First-principles data

r²SCAN with HSE06 band edges run on BaLa2ZnO5 (I4/mcm), Li on Zn's site, in the growth that favours it most finished: formation energy with the Fermi level at midgap = -0.86 eV
r²SCAN with HSE06 band edges run on TmPtSb (F-43m), O on Sb's site, in the growth that favours it most finished: formation energy with the Fermi level at midgap = 4.22 eV
r²SCAN with HSE06 band edges run on Ca1 S4 Sc2 (#62), La substituting for Ca, at the defect's most favorable μ limit finished: formation energy with the Fermi level at midgap = -0.76 eV
r²SCAN+rVV10 with HSE06 band edges run on BiPS4 (bismuth thiophosphate) (#73), H at an interstitial site, at the defect's most favorable μ limit finished: formation energy with the Fermi level at midgap = 0.50 eV
r²SCAN with HSE06 band edges run on kyanite (Al2SiO5), F substituting for O, Wyckoff position 2i (0.32, 0.12, 0.32), at the chemical potential limit that most favours the defect (remark: further charges may be stable) finished: formation energy with the Fermi level at midgap = 0.66 eV
r²SCAN with HSE06 band edges run on As1 In1 Li4 O6 (#5), vacancy on the O sublattice, 4c site at fractional coordinates (0.22, 0.15, 0.28), growth optimized for forming this defect (remark: further charges may be stable) finished: formation energy with the Fermi level at midgap = 0.81 eV
r²SCAN with HSE06 band edges run on CsOH (Pnma), N on O's site, in the growth that favours it most finished: formation energy with the Fermi level at midgap = 2.29 eV
r²SCAN+rVV10 with HSE06 band edges run on 1T-zirconium disulfide (#164), Ni substituting for Zr, at the defect's most favorable μ limit (remark: further charges may be stable) finished: formation energy with the Fermi level at midgap = 1.89 eV
r²SCAN with HSE06 band edges run on Ba1 Cr2 O8 Rb2 (#166), vacancy on the O sublattice, 6c site at fractional coordinates (0, 0, 0.33), growth optimized for forming this defect (remark: further charges may be stable) finished: formation energy with the Fermi level at midgap = -0.16 eV
r²SCAN with HSE06 band edges run on HfZrO4 (P-4m2), O vacancy, site 2g at 0 0.5 0.2, in the growth that favours it most (remark: further charges may be stable) finished: formation energy with the Fermi level at midgap = -2.17 eV
r²SCAN with HSE06 band edges run on delafossite CuScO2 (R-3m), F on O's site, in the growth that favours it most finished: formation energy with the Fermi level at midgap = 2.08 eV
r²SCAN with HSE06 band edges run on Cd2GeSiP4 (I-4), As on Si's site, in the growth that favours it most finished: formation energy with the Fermi level at midgap = 1.30 eV
r²SCAN with HSE06 band edges run on Ba2Cu2Cd2S5 (C2/m), Ba vacancy, in the growth that favours it most (remark: further charges may be stable) finished: formation energy with the Fermi level at midgap = 0.64 eV
r²SCAN with HSE06 band edges run on α-lithium orthoborate, vacancy on the Li sublattice, Wyckoff position 4e (0.22, 0.02, 0.89), at the chemical potential limit most favorable to the defect (remark: further charges may be stable) finished: formation energy with the Fermi level at midgap = -0.45 eV
r²SCAN+rVV10 with HSE06 band edges run on Cd7 Mg1 Te8 (#216), Al substituting for Mg, at the defect's most favorable μ limit finished: formation energy with the Fermi level at midgap = -0.09 eV
r²SCAN with HSE06 band edges run on Y2S3 (Pnma), Zr on Y's site, site 4c at 0.01 0.25 0.19, in the growth that favours it most finished: formation energy with the Fermi level at midgap = -0.55 eV
r²SCAN with HSE06 band edges run on Ge1 Rh1 Te1 (#61), N substituting for Te, at the defect's most favorable μ limit finished: formation energy with the Fermi level at midgap = 4.92 eV
r²SCAN with HSE06 band edges run on Er2Ge2O7 (P41212), interstitial H, in the growth that favours it most finished: formation energy with the Fermi level at midgap = 0.44 eV
r²SCAN with HSE06 band edges run on Cu2 La2 O2 S1 Te1 (#99), vacancy on the La sublattice, lattice site 1a (0 0 0), growth environment most favourable for its incorporation (remark: further charges may be stable) finished: formation energy with the Fermi level at midgap = 0.19 eV
r²SCAN with HSE06 band edges run on NaBH4 (sodium borohydride) (#137), vacancy on the Na sublattice, reservoirs: phases into which the host would decompose (remark: further charges may be stable) finished: formation energy with the Fermi level at midgap = 2.37 eV
r²SCAN with HSE06 band edges run on Cd2 Ge1 P4 (#62), Se substituting for P, 4c site at fractional coordinates (0.1, 0.25, 0.96), growth optimized for forming this defect finished: formation energy with the Fermi level at midgap = 0.71 eV
r²SCAN+rVV10 with HSE06 band edges run on As1 Cu1 O4 (#12), Si substituting for As, reservoirs: phases into which the host would decompose (remark: further charges may be stable) finished: formation energy with the Fermi level at midgap = 2.05 eV
r²SCAN with HSE06 band edges run on kesterite-type copper zinc germanium sulfide, H at an interstitial site, at the defect's most favorable μ limit finished: formation energy with the Fermi level at midgap = 1.86 eV
r²SCAN+rVV10 with HSE06 band edges run on Bi4 Cu3 La3 (#220), O substituting for Bi, at the defect's most favorable μ limit finished: formation energy with the Fermi level at midgap = 3.90 eV
r²SCAN+rVV10 with HSE06 band edges run on AgCuAl2Te4 (I-4), Cu on Ag's site, in the growth that favours it most finished: formation energy with the Fermi level at midgap = -0.01 eV
r²SCAN+rVV10 with HSE06 band edges run on BPS4 (boron thiophosphate) (#23), As substituting for S, at the defect's most favorable μ limit finished: formation energy with the Fermi level at midgap = 2.14 eV
r²SCAN+rVV10 with HSE06 band edges run on Sb2 Sr1 Zn2 (#164), Zn antisite on the Sr site, at the defect's most favorable μ limit finished: formation energy with the Fermi level at midgap = 0.72 eV
r²SCAN+rVV10 with HSE06 band edges run on Al1 Ga1 Sb2 (#160), C substituting for Sb, lattice site 3a (0 0 0.12), growth environment most favourable for its incorporation finished: formation energy with the Fermi level at midgap = 1.60 eV
r²SCAN with HSE06 band edges run on Ba1 N8 Si6 (#44), P substituting for N, 4c site at fractional coordinates (0.22, 0, 0.54), growth optimized for forming this defect (remark: further charges may be stable) finished: formation energy with the Fermi level at midgap = 2.11 eV
r²SCAN with HSE06 band edges run on Ba1 O9 Te4 (#15), Ba self-interstitial, at the defect's most favorable μ limit (remark: further charges may be stable) finished: formation energy with the Fermi level at midgap = 4.34 eV
r²SCAN with HSE06 band edges run on chalcopyrite copper aluminum diselenide (#122), Si substituting for Al, at the defect's most favorable μ limit (remark: further charges may be stable) finished: formation energy with the Fermi level at midgap = 0.88 eV
r²SCAN+rVV10 with HSE06 band edges run on beta-indium monoselenide (#194), H at an interstitial site, at the defect's most favorable μ limit finished: formation energy with the Fermi level at midgap = 1.70 eV